At the DFT-PBE level, Pd2GeSi [Pmn21] (remark: doubtful: it includes the strain energy of another functional's geometry) shows an energy of formation of -0.5 eV/atom.
At the revTPSS level, orthorhombic TiSnS4 [No. 74] (remark: doubtful: it includes the strain energy of another functional's geometry) shows an energy of formation of -0.8 eV/atom.
According to DFT (LDA), RbKSn2O3 [R-3m] has an energy of formation of -1.6 eV/atom.
At the DFT-PBEsol level, Ge3Sb2Se3Te3 [Cm] shows an energy of formation of -0.1 eV/atom.
According to PET-OMAD-S+D3(BJ) (machine-learned potential), InAl2P3 [Imm2] has an energy of formation of -0.4 eV/atom.
According to DFT (r2SCAN), trigonal SnSi5C6 [No. 156] (remark: doubtful: it includes the strain energy of another functional's geometry) has an energy of formation of -0.1 eV/atom.
At the MACE-MPA-0+D3(BJ) (machine-learned potential) level, a sheet of PbGeAs2 [Cm] (1 layer) shows an energy of formation of 0.3 eV/atom.
According to DFT (r2SCAN), SrGe2 [P-3m1] has an energy of formation of -0.6 eV/atom.